DFT-PBEsol predicts that LiMg14Ti (Amm2) has a ρ_calc of 1.886 g/cc, a mean NN distance of 3.060 angstrom, a unit cell dimension a of 10.04 angstrom, a b of 6.379 angstrom, a c-axis lattice parameter of 10.86 angstrom and an avg. NN distance at the Ti site (12 neighbors) of 3.093 angstrom.
SevenNet-0 (machine-learned potential) gives ordered SnS1.5Se0.5 (Ima2, no. 46) (+2% biaxial strain in the (001) plane) a strain-induced change in total energy of 3.717 meV/atom and a direction-averaged in-plane stress σip (positive for tension) of 1.149 GPa.
DFT-PBE gives titanium molybdenum nitride (TiMoN2) (P6_3/mmc, no. 194) (remark: without LO-TO splitting) a maximum zone-center phonon frequency (no LO-TO splitting) of 596 1/cm.
PET-MAD-S 1.6 (machine-learned potential) gives SiSn (P63mc) an average volume per atom of 27.4 A^3/atom.
DFT-PBEsol predicts that MoWGe2 (P21) has an average volume per atom of 15.2 A^3/atom.
PBE+D3(BJ) predicts that MoSSe (P-6m2, no. 187) (-1.6% biaxial strain in the (0001) plane) has an out-of-plane strain normal to (0001) of 0.593 %.
DFT (r2SCAN) predicts that SiO2 (Cc, no. 9) has a computed energy band gap of 6.29 eV. In the lab, SiO2 (phase not stated) shows a band gap of 9.0 eV (indirect).
rev-vdW-DF2 gives ZnS (P6222) a compression modulus of 80 GPa. Experimentally, ZnS (cubic, F-43m) has a bulk modulus of 77.1 GPa.
DFT (LDA) predicts that anatase-type ZrO2 (remark: doubtful: it includes the strain energy of another functional's geometry) has an E_f of -3.74 eV/atom. Experiment gives ZrO2 (phase not stated) a formation enthalpy of -1100.8 kJ/mol (298 K).
DFT (LDA) predicts that α-SnO (P4/nmm) has a compression modulus of 46 GPa. Measurements on SnO (P4/nmm) find a bulk modulus of 35 GPa.
DFT (r2SCAN) predicts that niobium chromium aluminum carbide (NbCrAlC) (P6_3mc, no. 186) has an E_f of -0.29 eV/atom.
DFT-PBE gives hafnium niobium titanium oxide (HfNbTi2O8) (Pm, no. 6) (+3.6% shear strain between [100] and [010]) a magnetization M of 0.06 Bohr magnetons per atom.